According to DFT-PBE, AuAgIn6 in R-3m (remark: doubtful) has a DOS near E_F (about ±0.2 eV) of 0.408 states/eV per atom.

According to DFT-r2SCAN, delta-niobium nitride has a DOS near E_F (about ±0.2 eV) of 0.472 states/eV per atom and a mean Fermi speed of 8.645 10⁵ m/s.

At the WC level, Ti2Mo2CN3 in P3m1 (remark: doubtful) shows a DOS near E_F (about ±0.2 eV) of 0.607 states/eV per atom, a spin polarization near E_F of -13.57 % and a largest single-site spin moment (m_max) of 0.354 μB.

According to BLYP, an isolated sheet of molybdenum ditelluride has a DOS near E_F (about ±0.2 eV) of 0.187 states/eV per atom.

At the WC level, HfTa2Fe in P4/mmm shows a DOS near E_F (about ±0.2 eV) of 0.828 states/eV per atom, a mean Fermi speed of 3.858 10⁵ m/s, a spin polarization near E_F of 0.45 % and a largest single-site spin moment (m_max) of 0.798 μB.

According to DFT-r2SCAN, TaNb3CrN5 in R3m (P = 4 GPa) has a DOS near E_F (about ±0.2 eV) of 0.419 states/eV per atom, a spin polarization near E_F of 3.83 % and a largest single-site spin moment (m_max) of 2.463 μB.

According to RPBE, orthorhombic iron tetraboride (P = 10 GPa) has a DOS near E_F (about ±0.2 eV) of 0.332 states/eV per atom.

At the DFT-r2SCAN level, ordered TiW0.5Mo0.5C2 in C2/m (+3% (001) biaxial strain) shows a DOS near E_F (about ±0.2 eV) of 0.318 states/eV per atom, a strain energy E_s of 36.94 meV/atom and a direction-averaged in-plane stress σ_ip (positive for tension) of 18.35 GPa.

At the DFT-PBE level, ordered Hf0.25Ti0.75Si in Pm shows a DOS near E_F (about ±0.2 eV) of 0.286 states/eV per atom.

According to SCAN, ZnGeSe2 in R-3m has a DOS near E_F (about ±0.2 eV) of 0.117 states/eV per atom.

According to PBE+D3(BJ), hcp zinc in P6_3/mmc has a DOS near E_F (about ±0.2 eV) of 0.218 states/eV per atom and a mean Fermi speed of 13.06 10⁵ m/s.

At the DFT-PBEsol level, Ca2GaSn in Amm2 shows a DOS near E_F (about ±0.2 eV) of 0.324 states/eV per atom and a mean Fermi speed of 4.353 10⁵ m/s.

At the DFT (LDA) level, Cu2PbP2Cl2 in Fmm2 shows a DOS near E_F (about ±0.2 eV) of 0.423 states/eV per atom.

At the DFT-PBEsol level, Fe3PtNi4 in P4/mmm (uniaxial strain ε = +0.5% along [001]) shows a DOS near E_F (about ±0.2 eV) of 0.758 states/eV per atom, a spin polarization near E_F of -54.55 %, a largest single-site spin moment (m_max) of 2.792 μB, a strain energy E_s of 0.170 meV/atom and a uniaxial normal stress (compression negative) of 0.772 GPa.

At the WC level, ordered Zr0.5Ti0.5Si in Pmn2_1 shows a DOS near E_F (about ±0.2 eV) of 0.306 states/eV per atom.

According to SCAN, silver in Fm-3m (remark: doubtful) has a DOS near E_F (about ±0.2 eV) of 0.255 states/eV per atom.

At the DFT-PBE level, TiGe2TaO6 in Fm-3m (P = 4 GPa) shows a DOS near E_F (about ±0.2 eV) of 0.427 states/eV per atom.

According to DFT-PBEsol, SrFeSnBi in I4/mmm (lattice fixed to that of SrFePbBi) has a DOS near E_F (about ±0.2 eV) of 1.103 states/eV per atom and a largest single-site spin moment (m_max) of 2.299 μB.

According to DFT-PBEsol, ordered Hf1.5Ti1.5C2 in P3m1 (P = 4 GPa) has a DOS near E_F (about ±0.2 eV) of 0.389 states/eV per atom.

According to DFT-PBEsol, ordered PtRuGe0.5Si1.5 in Pm (remark: doubtful) has a DOS near E_F (about ±0.2 eV) of 0.118 states/eV per atom.

According to DFT-PBEsol, V2O5 in Cmmm has a DOS near E_F (about ±0.2 eV) of 0.185 states/eV per atom.

At the rev-vdW-DF2 level, TaGe in P6_3/mmc shows a DOS near E_F (about ±0.2 eV) of 0.489 states/eV per atom.

At the rev-vdW-DF2 level, Hf3NbN4 in Pm-3m (on the lattice of Ti3NbN4) shows a DOS near E_F (about ±0.2 eV) of 0.332 states/eV per atom.

At the DFT (LDA) level, ordered W0.5Mo0.5Ru3 in P-6m2 (+2% (0001) biaxial strain) shows a DOS near E_F (about ±0.2 eV) of 1.016 states/eV per atom.